* In2SbAs (P-4m2), In 3d5/2 core level: HSE06 hybrid DFT core-level binding energy referenced to the Fermi level 441.52 eV
* In4Sb3As (P-43m, #215), As 3d5/2 core level: HSE06 hybrid DFT core-level binding energy referenced to the Fermi level 40.17 eV
* β-PbO2 (P42/mnm), Pb 4f7/2 core level: HSE06 hybrid DFT core-level binding energy referenced to the Fermi level 133.45 eV